Task: estimate the BEEF-vdW on rescaled rev-vdW-DF2 geometries result for As substituting for one Si atom at a depth of 4.5 Å in Mo/Si-terminated tetragonal MoSi₂(110) (remark: the same calculation in rev-vdW-DF2 missed its lab check on pure metals).
Answer: substitutional impurity formation energy (μ_As set by gaseous AsH₃ minus 3/2 H₂, μ_Si by bulk solid Si) 0.19 eV

Q: What does rev-vdW-DF2 give for Sn_Si in NiSi₂(111) (Si termination, depth 1.4 Å) (remark: this method missed its lab check on pure metals; metastable, as the impurity lies lower away from the site)?
A: The Sn-for-Si substitution energy vs. α-Sn(s) and Si(s) is 1.34 eV and the energy change on moving the impurity to this site from an equivalent site 4.6 Å below the surface is 0.16 eV.

Q: What does RPBE on rescaled rev-vdW-DF2 geometries give for Sb_Ru in Ru(101̄0) (site depth 3.0 Å) (remark: the same calculation in rev-vdW-DF2 missed its lab check on pure metals)?
A: The substitutional impurity formation energy (μ_Sb set by gaseous SbH₃ minus 3/2 H₂, μ_Ru by bulk solid Ru) is 0.15 eV and the energy change on moving the impurity to this site from an equivalent site 4.6 Å below the surface is 0.18 eV.

Q: What does BEEF-vdW on rescaled rev-vdW-DF2 geometries give for Mn_Cu in Cu(110) (site depth 3.7 Å) (remark: the same calculation in rev-vdW-DF2 missed its lab check on pure metals)?
A: The substitutional formation energy referenced to a free Mn atom and solid Cu is -2.93 eV.

Q: What does RPBE on rescaled rev-vdW-DF2 geometries give for Ge_Ir in Ir(100) (site depth 3.8 Å) (remark: the same calculation in rev-vdW-DF2 missed its lab check on pure metals; the real surface reconstructs, unlike this one)?
A: The substitution energy E_sub (Ge on the Ir site, elemental solid reference states) is 0.55 eV.

Task: estimate the RPBE on rescaled rev-vdW-DF2 geometries result for Sc_Mo in Mo(110) (site depth 2.1 Å) (remark: the same calculation in rev-vdW-DF2 missed its lab check on pure metals).
Answer: substitution energy E_sub (Sc on the Mo site, elemental solid reference states) 0.02 eV and energy change on moving the impurity to this site from an equivalent site 4.4 Å below the surface 0.11 eV

Q: What does RPBE on rescaled rev-vdW-DF2 geometries give for Co/Si-terminated CoSi(100) with one Si atom 4.4 Å below the surface replaced by Cu (remark: the same calculation in rev-vdW-DF2 missed its lab check on pure metals; the clean slab may be magnetic)?
A: The substitution energy E_sub (Cu on the Si site, elemental solid reference states) is 1.62 eV.

Task: estimate the RPBE on rescaled rev-vdW-DF2 geometries result for Mg in place of one Ti atom 1.0 Å below the Si-terminated C54-TiSi2(111) surface (axes a < b < c) (remark: the same calculation in rev-vdW-DF2 missed its lab check on pure metals; the clean surface is partly reconstructed).
Answer: substitution energy E_sub (Mg on the Ti site, elemental solid reference states) 1.71 eV and energy change on moving the impurity to this site from an equivalent site 4.7 Å below the surface -1.03 eV

Task: estimate the r2SCAN+rVV10 on rescaled rev-vdW-DF2 geometries result for Ag in place of one Rh atom in the top plane of the stepped Rh(211) surface (remark: the same calculation in rev-vdW-DF2 missed its lab check on pure metals; the slab may have a lower magnetic state).
Answer: substitution energy E_sub (Ag on the Rh site, elemental solid reference states) -0.41 eV and energy change on moving the impurity to this site from an equivalent site 4.5 Å below the surface -1.59 eV

Task: estimate the RPBE on rescaled rev-vdW-DF2 geometries result for substitutional F at a top-layer Al site of the Al-terminated θ-CuAl₂(001) surface (F does not stay on-site when relaxed) (remark: the same calculation in rev-vdW-DF2 missed its lab check on pure metals; metastable, as the impurity lies lower away from the site).
Answer: E_f(F_Al) vs. HF(g) − 0.5 H₂(g) and solid Al -1.16 eV and energy change on moving the impurity to this site from an equivalent site 4.7 Å below the surface -1.74 eV

Task: estimate the RPBE on rescaled rev-vdW-DF2 geometries result for Ge_Si in δ-Ni₂Si(100) (Ni termination, depth 3.1 Å) (cell edges b₀ < a₀ < c₀) (remark: the same calculation in rev-vdW-DF2 missed its lab check on pure metals; the clean slab may be magnetic).
Answer: substitution energy E_sub (Ge on the Si site, elemental solid reference states) 0.79 eV

Q: What does rev-vdW-DF2 give for Ni/Si-terminated NiSi(010) with one Ni atom 5.0 Å below the surface replaced by As (cell edges b₀ < a₀ < c₀) (remark: this method missed its lab check on pure metals)?
A: The substitution energy ΔE_sub (As source: AsH₃ gas minus 3/2 H₂, Ni sink: bulk ferromagnetic Ni) is 2.68 eV.

Task: estimate the RPBE on rescaled rev-vdW-DF2 geometries result for Ge_Al in RuAl(100) (Al termination, depth 2.8 Å) (remark: the same calculation in rev-vdW-DF2 missed its lab check on pure metals).
Answer: substitution energy E_sub (Ge on the Al site, elemental solid reference states) 0.72 eV and energy change on moving the impurity to this site from an equivalent site 5.8 Å below the surface 0.16 eV

Task: estimate the rev-vdW-DF2 result for Mo in place of one Co atom 0.2 Å below the Al/Co-terminated CoAl(110) surface (remark: this method missed its lab check on pure metals).
Answer: ΔE for host + Mo(s) → host with Mo replacing one Co + Co(s, ferromagnetic) 1.61 eV and energy change on moving the impurity to this site from an equivalent site 4.1 Å below the surface -0.79 eV

Q: What does r2SCAN+rVV10 on rescaled rev-vdW-DF2 geometries give for S in place of one Al atom in the top plane of the Al/Ni-terminated NiAl(110) surface (S relaxes off the site) (remark: the same calculation in rev-vdW-DF2 missed its lab check on pure metals)?
A: The formation energy of substitutional S on the Al site relative to H₂S(g) − H₂(g) and Al(s) is 0.72 eV and the energy change on moving the impurity to this site from an equivalent site 4.2 Å below the surface is -2.09 eV.